Calculated properties

CrF5 (C2/c), Cl substituting for F (site 2 of 3), 1 in 30 by DFT-LDA (remark: doubtful: it includes the strain energy of another functional's geometry) → substitution energy 1.96 eV
Al$_3$Ga$_3$P$_5$Sb (P3m1), Zn on the Al site (ZnAl) (site 1 of 3), site fraction 1/9 by HSE06 hybrid DFT → substitution energy 0.41 eV
Al$_5$Ag$_3$ (P4mm), Ge on the Al site (GeAl) (site 5 of 5), site fraction 1/20 by SOGGA → substitution energy 0.40 eV
NiAu3 (C2/m), Pd substituting for Ni, 1 in 8 by HSE06 hybrid DFT → substitution energy -0.91 eV
Zn$_2$HfY (P4/mmm), Hg on the Zn site (HgZn), site fraction 1/16 by GAM (remark: doubtful: it includes the strain energy of another functional's geometry) → substitution energy 0.76 eV
chalcopyrite GaInSb$_2$, Si on the In site (SiIn), site fraction 1/8 by HSE06 hybrid DFT (remark: doubtful: it includes the strain energy of another functional's geometry) → substitution energy 1.66 eV
Al$_3$GaCu$_4$Y$_2$ (C222), Zn on the Al site (ZnAl) (4-fold site), site fraction 1/9 by DFT (PBEsol) → substitution energy 0.49 eV
PtCo$_3$Fe$_3$Mn (P4mm), Ag on the Mn site (AgMn), site fraction 1/4 by DFT (PBEsol) (remark: not the ground state) → substitution energy 1.07 eV
Al$_2$CrHf$_3$C$_2$ (P3m1), N on the C site (NC) (next to 3 Cr and 3 Hf), site fraction 1/8 by DFT (PBEsol) → substitution energy -1.37 eV
chalcopyrite SnZnSb$_2$, Ag on the Sn site (AgSn), site fraction 1/8 by HSE06 hybrid DFT (remark: doubtful: it includes the strain energy of another functional's geometry) → substitution energy 1.83 eV
B$_8$N$_3$P$_4$As (Pmm2), Al on the B site (AlB) (site 1 of 6), site fraction 1/32 by AM05 (remark: doubtful: it includes the strain energy of another functional's geometry) → substitution energy 0.30 eV
SrTi2Nb2O6 (Cmmm), Cl substituting for O (3-fold site), 1 in 18 by HSE06 hybrid DFT (remark: doubtful: it includes the strain energy of another functional's geometry) → substitution energy 2.99 eV
V$_2$Te (P4/nmm), S on the Te site (S$_{Te}$), site fraction 1/8 by rVV10 → substitution energy -1.63 eV
TlBr$_2$I (P6$_3$/mmc), S on the I site (SI), site fraction 1/8 by DFT-LDA → substitution energy 1.75 eV
FeHf$_6$Te$_2$ (P31m), Cl on the Te site (ClTe), site fraction 1/6 by PET-OMAD-S (machine-learned potential) (remark: doubtful: the cell isn't fully relaxed) → substitution energy 1.08 eV
ZrHfCTe (P$\bar{3}$m1), Ta on the Hf site (TaHf), site fraction 1/8 by r2SCAN+SOC (remark: doubtful: it includes the strain energy of another functional's geometry) → substitution energy 1.32 eV